DFT results

Ti3AgAl4 (space group P2/m, monoclinic), neutral Ag vacancy (V_Ag), 32-atom supercell by DFT (r2SCAN) → density of states within about 0.4 eV of the Fermi level 0.699 states/eV per atom
LiBaBiCl6 (space group P312, trigonal) by DFT (r2SCAN) → elastic constant C44 13.20 GPa, Poisson's ratio (Hill average) 0.343, longitudinal speed of sound in a polycrystal 3.244 km/s, transverse speed of sound in a polycrystal 1.587 km/s, elastic Debye temperature 170.6 K